MgNiP in P4/nmm; MACE-MPA-0 (machine-learned potential) (remark: without LO-TO splitting); highest-frequency Γ mode without LO–TO splitting: 320 cm-1
VFe4AlSi2 in R-3m; PET-OMat-S (machine-learned potential) (remark: without LO-TO splitting); highest-frequency Γ mode without LO–TO splitting: 377 cm-1
Co$_{2}$Cu$_{3}$Al$_{2}$ in R3m; SevenNet-l3i5 (machine-learned potential) (remark: without LO-TO splitting); highest-frequency Γ mode without LO–TO splitting: 396 cm-1
Ta$_{2}$W$_{5}$ in R$\bar{3}$m; MACE-MPA-0 (machine-learned potential) (remark: without LO-TO splitting); highest-frequency Γ mode without LO–TO splitting: 188 cm-1
Ag$_{2}$InGaTe$_{4}$ in I$\bar{4}$2m; DFT (PBEsol) (remark: without LO-TO splitting); highest-frequency Γ mode without LO–TO splitting: 206 cm-1
Hf2N2Se in P63/mmc; PET-OMat-S (machine-learned potential) (remark: without LO-TO splitting); highest-frequency Γ mode without LO–TO splitting: 641 cm-1
SnB$_{2}$O$_{3}$F$_{2}$ in P31m; r²SCAN+rVV10 (remark: without LO-TO splitting); highest-frequency Γ mode without LO–TO splitting: 1021 cm-1
ScCuOS in P4/nmm; MACE-MPA-0+D3(BJ) (machine-learned potential) (remark: without LO-TO splitting); highest-frequency Γ mode without LO–TO splitting: 554 cm-1
Ge$_{5}$Si$_{3}$C$_{2}$ in Imm2; DFT (PBEsol) (remark: without LO-TO splitting); highest-frequency Γ mode without LO–TO splitting: 568 cm-1
TiTaCo$_{2}$ in P4/mmm; EAM (force field) (remark: without LO-TO splitting); highest-frequency Γ mode without LO–TO splitting: 290 cm-1
LiMnIrO6 in P312; DFT (PBEsol) (remark: doubtful; without LO-TO splitting); highest-frequency Γ mode without LO–TO splitting: 690 cm-1
CoNi$_{4}$Cu$_{5}$ in C2/m; EAM (force field) (remark: without LO-TO splitting); highest-frequency Γ mode without LO–TO splitting: 301 cm-1
AgZn$_{4}$ in I4/mmm; PET-OMat-S (machine-learned potential) (remark: without LO-TO splitting); highest-frequency Γ mode without LO–TO splitting: 161 cm-1
Au$_{4}$Al$_{3}$ in I4/mmm; EAM (force field) (remark: doubtful: it relaxed to a cell whose proportions differ from the given one's by over 8%; without LO-TO splitting); highest-frequency Γ mode without LO–TO splitting: 217 cm-1
HfTiMoCu in P4mm; MACE-MPA-0 (machine-learned potential) (remark: without LO-TO splitting); highest-frequency Γ mode without LO–TO splitting: 214 cm-1
W$_{2}$S$_{3}$Te in C2/m; PET-OMAD-S+D3(BJ) (machine-learned potential) (remark: without LO-TO splitting); highest-frequency Γ mode without LO–TO splitting: 427 cm-1